Computed values

Q: What does r2SCAN (VASP, relaxed) give for the As-on-Si substitution with 6 Ti and 2 Si neighbours in the film of the a-Ti₀.₅₀Si₀.₅₀-on-Si contact (site 4, sample 15)?
A: The segregation energy from the bulk is -1.39 eV, the shift of the electron barrier is -0.0938 eV and the volume added by the dopant is 3.97 Å³.